With r2SCAN, we obtain for RbAcMo2O8 in P4/nnc a mean Bader basin volume (Rb) of 27.1 Å³, a mean Bader basin volume (Ac) of 21.3 Å³, a mean Bader basin volume (Mo) of 10.9 Å³ and a mean Bader basin volume (O) of 17.0 Å³.